| Compound | Space group | Case | Method | Remark | Surface energy per unit area [J/m2] |
|---|---|---|---|---|---|
| CaSb | P63/mmc | (10-10) surface, 8.2 Å film | DFT (LDA) | doubtful: the cells may differ in a second way, such as a distortion that only some of them made, so their differences needn't come from the stated change | 0.59 |
| Ca$_2$CuFeO$_3$Se (100) | P4/nmm, #129 | t$_{film}$ = 3.8 Å | hybrid DFT (HSE06) | doubtful: it includes the strain energy of another functional's geometry | 0.69 |
| HfNb2Sn | P21/m | (100) surface, 12.7 Å film | SOGGA | doubtful: it includes the strain energy of another functional's geometry | 2.40 |
| SrCu$_3$ (11$\bar{2}$0) | R$\bar{3}$m, #166 | t$_{film}$ = 4.2 Å | DFT (r2SCAN) | - | 1.01 |
| AgCu$_5$ (010) | Cmmm, #65 | t$_{film}$ = 16.4 Å | hybrid DFT (HSE06) | doubtful: it includes the strain energy of another functional's geometry | 1.47 |
| C40 TaGe$_2$ (0001) | - | t$_{film}$ = 9.0 Å | SevenNet-0 (machine-learned potential) | - | 1.09 |
| Y3Cu4Zn2 | C2/m | (110) surface, 11.6 Å film | r2SCAN+rVV10 | doubtful: it includes the strain energy of another functional's geometry | 1.53 |
| Cd$_2$HgTe$_3$ (010) | Imm2, #44 | t$_{film}$ = 6.9 Å | DFT (r2SCAN) | - | 0.28 |
| BeCdSSe (11$\bar{2}$0) | P3m1, #156 | t$_{film}$ = 5.7 Å | PET-OMAD-S (machine-learned potential) | - | 0.18 |
| BaCa2Br6 | P-31m | (11-20) surface, 7.4 Å film | PET-OMat-S (machine-learned potential) | - | 0.17 |
| Al5P3AsSb | R3m | (11-20) surface, 8.0 Å film | MACE-MPA-0 (machine-learned potential) | - | 0.62 |
| SrSn$_2$Te$_3$ (010) | C2/m, #12 | t$_{film}$ = 20.5 Å | DFT (r2SCAN) | - | 0.45 |
| ordered Cd$_{0.6}$Zn$_{0.4}$S$_{0.6}$Se$_{0.4}$ (100) | Imm2, #44 | t$_{film}$ = 8.1 Å | DFT (LDA) | doubtful: it includes the strain energy of another functional's geometry | 0.48 |
| Mg$_4$YCu$_2$ (10$\bar{1}$1) | R$\bar{3}$m, #166 | t$_{film}$ = 8.1 Å | r2SCAN+SOC | doubtful: it includes the strain energy of another functional's geometry | 1.01 |
| BaPtGa$_3$ (100) | I4mm, #107 | t$_{film}$ = 6.7 Å | hybrid DFT (HSE06) | doubtful: it includes the strain energy of another functional's geometry | 0.83 |
| CaMgGe | Pnma | (100) surface, 7.4 Å film | hybrid DFT (HSE06) | - | 0.87 |
| TiNi$_2$CuAl$_2$ (010) | Amm2, #38 | t$_{film}$ = 4.2 Å | EAM (force field) | - | 1.31 |
| Pt$_8$Ge (110) | I4/mmm, #139 | t$_{film}$ = 11.7 Å | hybrid DFT (HSE06) | doubtful: it includes the strain energy of another functional's geometry | 1.96 |
| MgYNi2Si2 | P-3m1 | (10-10) surface, 13.9 Å film | DFT (PBEsol) | - | 2.16 |
| ZrNbN | P4/nmm | (100) surface, 8.2 Å film | optB86b-vdW | doubtful: it includes the strain energy of another functional's geometry | 2.61 |
| TaPt$_4$ (001) | I4/m, #87 | t$_{film}$ = 11.7 Å | DFT (PBEsol) | - | 2.44 |
| Zr$_4$Ag (001) | I4/mmm, #139 | t$_{film}$ = 10.6 Å | HISS | doubtful: it includes the strain energy of another functional's geometry | 1.31 |
| Hf$_2$Nb$_2$Zn (110) | I4/mmm, #139 | t$_{film}$ = 9.4 Å | HSEsol | doubtful: it includes the strain energy of another functional's geometry | 2.15 |
| Y$_6$AsSb$_5$ (010) | C2/m, #12 | t$_{film}$ = 19.3 Å | DFT (PBEsol) | - | 1.12 |
| Sc$_4$HfN$_5$ (010) | Immm, #71 | t$_{film}$ = 8.9 Å | r2SCAN+SOC | doubtful: it includes the strain energy of another functional's geometry | 1.47 |
| MgAuAg3 | Cmcm | (110) surface, 7.9 Å film | r2SCAN+SOC | doubtful: it includes the strain energy of another functional's geometry | 1.17 |
| YPt2Si | Pnma | (100) surface, 10.9 Å film | DFT (LDA) | doubtful: it includes the strain energy of another functional's geometry | 2.13 |
| HfAu$_5$Zn$_4$ (110) | P4/mmm, #123 | t$_{film}$ = 8.8 Å | HSE12 | doubtful: it includes the strain energy of another functional's geometry | 1.07 |
| Pd$_5$Au (100) | C2/m, #12 | t$_{film}$ = 6.8 Å | hybrid DFT (HSE06) | doubtful: it includes the strain energy of another functional's geometry | 1.27 |
| FeTi2O5 | Cmcm | (001) surface, 5.0 Å film | hybrid DFT (HSE06) | - | 1.24 |
| Rh$_8$Ni (110) | I4/mmm, #139 | t$_{film}$ = 11.3 Å | HSE03 | doubtful: it includes the strain energy of another functional's geometry | 2.52 |
| W$_2$Mo$_2$Co (010) | Cm, #8 | t$_{film}$ = 7.8 Å | PET-OMat-S (machine-learned potential) | - | 3.01 |